Within r2SCAN+U, AlMnSr₂O₅ [No. 46] is found to have a ρ of 4.75 g/cm3 and a decomposition energy ΔE_d (compound minus competing phases) of 1 meV/atom.
Within PBEsol against the same mixture, α-Al₄SiC₄ (compare: mixture) is found to have a PBEsol decomposition energy ΔE_decomp (compound minus competing-phase mixture) of 48 meV/atom.
Within PBE, NpRu2Zn [R-3m] is found to have a ρ of 12.24 g/cm3, a decomposition energy ΔE_d (compound minus competing phases) of 153 meV/atom, an atomisation energy per atom of 4.91 eV atom⁻¹ and a DOS at E_F of 1.71 per eV per atom.
AlCuTi₆ [No. 187] was studied in PBE, where its maximum magnetic moment on an individual atom equals 0.15 μ_B, its saturation magnetic polarisation J_s equals 0.08 T, its Fermi-level spin polarization magnitude equals 11 % and its magnetic energy difference ΔE = E_other − E_FM (lowest-energy other order) equals 2 meV per magnetic atom.
BePt₂PdCa₂ [No. 57] was studied in r2SCAN, where its enthalpy of formation equals -0.8 eV atom⁻¹.
GaInLaH [No. 187] was studied in r2SCAN, where its ρ equals 6.71 g/cm3, its atomisation energy per atom equals 3.46 eV atom⁻¹ and its DOS at E_F equals 0.04 per eV per atom.
Within HSE06, Cs2AgMoCl6 [Fm-3m] is found to have a calculated E_g^dir of 2.79 eV.
ReTiRa₂O₆ [No. 35] was studied in r2SCAN+U, where its enthalpy of formation equals -2.8 eV atom⁻¹.
TiMgF₆ [No. 225] was studied in HSE06, where its calculated E_g equals 6.9 eV.
Mn₂CoBr₆ [No. 58] was studied in a study of an altermagnet's splitting in HSE06 (with r2SCAN+U's k-mesh correction), where its mean AM spin splitting at the HSE06 level equals 0.055 eV.
Within r2SCAN, Sr4FeSe5 [P4/nmm] is found to have an average volume per atom of 30 Å3/atom.
Within r2SCAN+D4, Bi2SeS2 [R3m] is found to have a ρ of 6.76 g/cm3 and a decomposition energy ΔE_d (compound minus competing phases) of 40 meV/atom.
CrLi₂O₄ [No. 63] was studied in HSE06, where its calculated E_g equals 3.9 eV.
Within HSE06, ErLiSe₂ [No. 166] (remark: 4f levels left out) is found to have a calculated E_g^dir of 3.69 eV.
Cu7Mn2O8 [P-1] was studied in r2SCAN, where its average volume per atom equals 13 Å3/atom.
PdNb2S6 [C2/m] was studied in r2SCAN+rVV10, where its ρ equals 4.60 g/cm3, its decomposition energy ΔE_d (compound minus competing phases) equals -11 meV/atom, its atomisation energy per atom equals 5.02 eV atom⁻¹ and its DOS at E_F equals 0.14 per eV per atom.
Within r2SCAN, NiTaZr [No. 62] is found to have a magnetic moment of 0.0 μ_B/atom.
Bi₂Ca₂KCs [No. 31] was studied in r2SCAN+rVV10, where its enthalpy of formation equals -0.9 eV atom⁻¹.
As measured, TiF4 (Pnma) has a density of 2.798 g/cm³ (293.7 K) and a cohesive energy of 5.06 eV per atom (heats of formation). TiF4 [I4/mmm] was studied in r2SCAN, where its ρ equals 3.36 g/cm3 and its atomisation energy per atom equals 5.21 eV atom⁻¹.
Th₂CN₄ [No. 69] was studied in r2SCAN+rVV10, where its enthalpy of formation equals -1.4 eV atom⁻¹.
CsMnFe3F12 [R3m] was studied in r2SCAN, where its ρ equals 3.38 g/cm3, its decomposition energy ΔE_d (compound minus competing phases) equals -2 meV/atom and its atomisation energy per atom equals 4.44 eV atom⁻¹.
Within r2SCAN+U, Tc₂CoCaO₆ [No. 146] is found to have an average volume per atom of 11 Å3/atom.
Within r2SCAN, Zr₂EuPbO₆ [No. 44] is found to have a magnetic moment of 0.7 μ_B/atom.
Within r2SCAN+U, Sr3MnNb2O9 [P-3m1] is found to have a donor d-state share of the VB top or acceptor d-state share of the CB bottom (whichever is smaller) of 59 %.